Calculated properties

| crystal | symmetry | case | functional | remark | result | lab value |
|---|---|---|---|---|---|---|
| Ti5Pt4Au | P4/mmm | - | r²SCAN | - | EFG Vzz (Au) -17.8 ×10²¹ V/m²; EFG asymmetry parameter η at the Au site 0.00; magnitude of the Au quadrupole coupling constant 235 MHz; highest NQR transition frequency for Au 118 MHz | - |
| chalcostibite copper antimony disulfide | - | structure relaxed with r2SCAN+rVV10 | G0W0 from r²SCAN, plus r²SCAN's shift by spin-orbit coupling | - | calculated smallest valence-to-conduction band separation at the same k-point 1.59 eV | smallest direct gap 1.6 eV (300 K, optical absorption) |
| I41md NbAs(001) on F-43m ErAuSn(100) | - | - | r²SCAN+rVV10 | this method failed a lab check: work of separation | work of interfacial separation 1.12 J/m2 | - |
| CaSc2TiO6 | R3 | Mg on Sc's site, site 3a at 0 0 0.72, in the growth that favours it most | r²SCAN with HSE06 band edges | further charges may be stable | defect formation energy at mid-gap -0.02 eV | - |
| F-43m ZnTe(100) on F-43m InAs(100), fit 3 | - | - | r²SCAN+rVV10 with dielectric-dependent hybrid r²SCAN band edges | - | valence band offset Ev(ZnTe) − Ev(InAs) 0.02 eV | - |
| indium niobate | C2/m | Cl_O center, Wyckoff 4i, x = 0.13, y = 0, z = 0.99, growth conditions giving the defect its lowest formation energy | r²SCAN with HSE06 band edges | further charges may be stable | formation energy in the +1 charge state with the Fermi level at the valence band maximum -2.13 eV; formation energy in the 0 charge state with the Fermi level at the valence band maximum 1.86 eV | - |
| SrP8N14 | Cmcm | n-type conduction | r²SCAN+SOC | - | thermoelectric power at 600 K and a carrier density of 1e+18 cm⁻³ -589 μV/K; thermoelectric power at 600 K and a carrier density of 1e+19 cm⁻³ -391 μV/K; thermoelectric power at 600 K and a carrier density of 1e+20 cm⁻³ -200 μV/K; thermoelectric power at 600 K and a carrier density of 1e+21 cm⁻³ -62 μV/K | - |
| K2P3 | Fmmm | electrons | HSE06+SOC | - | thermoelectric power at 300 K and a carrier density of 1e+18 cm⁻³ -453 μV/K; thermoelectric power at 300 K and a carrier density of 1e+19 cm⁻³ -259 μV/K; thermoelectric power at 300 K and a carrier density of 1e+20 cm⁻³ -99 μV/K; thermoelectric power at 300 K and a carrier density of 1e+21 cm⁻³ -72 μV/K | - |
| Hf6CrSi2 | P-62m | - | r²SCAN+SOC | - | m_orb(Cr) for M ∥ b -0.101 Bohr magnetons | - |
| Na3SbO3 | I-43m | C_O center | r²SCAN with HSE06 band edges | - | charge-state transition level (0/−) under the CBM 0.89 eV | - |
| CeHf3O8 | P1 | - | GW (G0W0 from r²SCAN) | - | calculated band gap 3.8 eV | - |
| AuSn2 | R-3m | 197Au Mössbauer spectroscopy | r²SCAN | - | quadrupole splitting (QS) at the Au site -0.91 mm/s; EFG Vzz (Au) -8.63 ×10²¹ V/m²; EFG asymmetry parameter η at the Au site 0.00 | - |
| neodymium oxychloride | P4/nmm | N_O center, at the allowed chemical potentials that minimize its formation energy | r²SCAN with HSE06 band edges | - | defect formation energy at mid-gap 1.22 eV | - |
| Pd5Pt2Al | Pbam | - | r²SCAN | - | EFG Vzz (Pt) 2.40 ×10²¹ V/m²; EFG asymmetry parameter η at the Pt site 0.05 | - |
| wolframite-type gallium tantalate | - | W_Ta center | r²SCAN with HSE06 band edges | - | charge-state transition level (2−/3−) referenced to the VBM 5.02 eV; charge-state transition level (2−/3−) under the CBM 0.12 eV | - |
| ZnInGaSe3S | P1 | - | r²SCAN+rVV10 | - | √⟨u_a²⟩ of Zn at 298 K 0.114 Å; √⟨u_b²⟩ of Zn at 298 K 0.115 Å; root-mean-square displacement of zinc along the c axis at 298 K 0.115 Å; √⟨u_a²⟩ of In at 298 K 0.106 Å; √⟨u_b²⟩ of In at 298 K 0.105 Å; root-mean-square displacement of indium along the c axis at 298 K 0.109 Å | - |